Calculated properties

When an O atom (bonded to 2 In and 1 Ga; 3.79 Å from the defect) at an O vacancy with one H 2.5 Å away (charge -1; as H on metal; the missing O was bonded to 4 In; the metals nearest to the vacant site are In at 1.9 Å, In at 2.0 Å, In at 2.5 Å, In at 2.7 Å and Ga at 3.6 Å) in a-InGaZnO4 (low density, 5.53 g/cc) is calculated with LAK on r2SCAN geometries (remark: such values missed their lab check; a learned potential made the glass; metals trap two of the electrons, and in HSE06 such forms are almost never as stable as charge +1; includes a lasting rearrangement of the glass), the ¹⁷O QCC (C_Q) is 6.39 MHz.
We ran RPBE ΔSCF on r2SCAN+rVV10 geometries on a Hf atom (in C12H33HfN4, which has no bond to the surface; bonded to 4 N) of reacted Hf(NEtMe)4 (turned into C12H33HfN4 (with H from the slab, with no bond to the surface)) on Ru(0001), with a full layer of H in fcc hollows (coverage 0.63 per nm²) (remark: not checked against measurements; other products may be lower; a charge-transfer final state, so the main line may lie higher; less sure for a transition metal in a compound) and found that its core-level Hf 4f7/2 binding-energy shift (relative to Hf bonded to 4 N in gaseous Hf(NEtMe)4, after adding the adsorbate-free surface's work function) is 1.01 eV.